{"formula": "reaction Ir(C2H4)(Cp)* → Ir(Cp)* + C2H4* on Ir(100)", "xc": "RPBE//rev-vdW-DF2", "remark": "this method puts whole depositions too far uphill; an adsorbate's ring lies on the surface, and has nearly left its metal", "reaction energy relative to isolated adsorbed species, without coadsorbate interactions [eV]": -0.82}
{"formula": "reaction Cu(dmap)* → Cu(CH3N(CH3)CH2C(CH3)O)* + H* on Al/Cu-terminated η2-CuAl(001) (axes b < c < a)", "case": "dmap: 1-dimethylamino-2-propoxide", "xc": "r2SCAN+rVV10//rev-vdW-DF2", "remark": "this method puts whole depositions too far uphill", "reaction energy relative to isolated adsorbed species, without coadsorbate interactions [eV]": 0.60}